Calculated properties

| Compound | Space group | System | Theory | Remark | Result |
|---|---|---|---|---|---|
| Al2AsCaGa | P3m1, No. 156 | -1% [0001] uniaxial strain | PBE | - | DOS within ~0.2 eV of E_F 0.231 states/eV per atom; elastic strain energy 0.579 meV atom⁻¹; axial stress under uniaxial loading (tensile positive) -0.703 GPa |
| SrAg2Si2 | I4/mmm | +2% biaxial strain in the (001) plane | PBEsol | - | DOS within ~0.2 eV of E_F 0.314 states/eV per atom; ⟨σ_∥⟩ (tension positive) 2.276 GPa |
| AsAu2La2Sn | P-6m2, No. 187 | -3% isotropic strain within the (0001) plane | PBE | - | DOS within ~0.2 eV of E_F 0.969 states/eV per atom; elastic strain energy 17.78 meV atom⁻¹; ⟨σ_∥⟩ (tension positive) -3.596 GPa |
| AsRbTe2 | P4/mbm, No. 127 | lattice fixed to that of KAsTe2 | LDA | - | DOS within ~0.2 eV of E_F 0.664 states/eV per atom |
| Ni7Ru | Fm-3m | - | revPBE | doubtful | DOS within ~0.2 eV of E_F 1.744 states/eV per atom |
| Ti3Co3Ge2Si | P-6 | +1% biaxial strain in the (0001) plane | PBEsol | - | DOS within ~0.2 eV of E_F 0.841 states/eV per atom; elastic strain energy 2.265 meV atom⁻¹; ⟨σ_∥⟩ (tension positive) 2.617 GPa |
| beta-tungsten diphosphide | - | [010], [001] shear strain component = +1.2% | PBE | - | DOS within ~0.2 eV of E_F 0.181 states/eV per atom |
| ordered Sn0.25Si0.25Ge0.5 | R3m, No. 160 | +1% isotropic strain within the (0001) plane | LDA | - | DOS within ~0.2 eV of E_F 0.031 states/eV per atom; elastic strain energy 2.281 meV atom⁻¹; ⟨σ_∥⟩ (tension positive) 1.499 GPa |